Computed values

RbK2PuO5 [Immm] / r2SCAN shifted to the HSE06 gap / direct absorption onset at α = 1 μm⁻¹ 3.43 eV / calculated optical absorption onset relative to Eg 0.15 eV / direct absorption onset at α = 10 μm⁻¹ 3.56 eV / absorption coefficient at 589 nm from direct transitions 0.00 per μm / ideal solar cell efficiency for a 0.5 μm thick absorber with direct absorption only 1.7 %